crystal & symmetry & theory & remark & result \\
\hline
Li2B2O8H4 & P2_1/c, monoclinic & r2SCAN+rVV10 & - & elastic constant (C11) 133 GPa; elastic constant (C12) 11.1 GPa; elastic constant (C13) 9.0 GPa; elastic constant (C22) 90.6 GPa; elastic constant (C23) 28.4 GPa; elastic constant (C33) 91.4 GPa \\
NiCoY2Si4 & Amm2, orthorhombic & r2SCAN & - & elastic constant (C44) 77.8 GPa; elastic constant (C55) 88.1 GPa; elastic constant (C66) 63.3 GPa \\
Rh4MnMg3 & Pmmm, orthorhombic & r2SCAN & - & elastic constant (C11) 206 GPa; elastic constant (C12) 104 GPa; elastic constant (C13) 104 GPa; elastic constant (C22) 247 GPa; elastic constant (C23) 68.5 GPa; elastic constant (C33) 242 GPa \\
wurtz-kesterite SnCoLi2S4 & - & r2SCAN & - & elastic constant (C11) 79.2 GPa; elastic constant (C12) 24.7 GPa; elastic constant (C13) 25.4 GPa; elastic constant (C22) 71.7 GPa; elastic constant (C23) 33.5 GPa; elastic constant (C33) 61.1 GPa \\
HfTi4Ru5 & P4/mmm & r2SCAN & - & elastic constant (C11) 438 GPa; elastic constant (C12) 113 GPa; elastic constant (C13) 120 GPa; elastic constant (C33) 439 GPa; elastic constant (C44) 89.5 GPa; elastic constant (C66) 89.3 GPa \\
ZrPtBa2O6 & Fm-3m, cubic & r2SCAN & - & elastic constant (C11) 340 GPa; elastic constant (C12) 91.4 GPa; elastic constant (C44) 82.2 GPa \\
Sn5In2 & R-3m, rhombohedral & r2SCAN & elastically unstable & elastic constant (C11) 53.9 GPa; elastic constant (C12) 45.1 GPa; elastic constant (C13) 31.9 GPa; elastic constant (C33) 46.9 GPa; elastic constant (C44) -2.2 GPa; elastic constant (C14) 7.8 GPa \\
Sn3MgBa2 & Cm, monoclinic & r2SCAN & - & elastic constant (C11) 50.1 GPa; elastic constant (C12) 26.3 GPa; elastic constant (C13) 13.1 GPa; elastic constant (C22) 72.1 GPa; elastic constant (C23) 17.8 GPa; elastic constant (C33) 67.2 GPa \\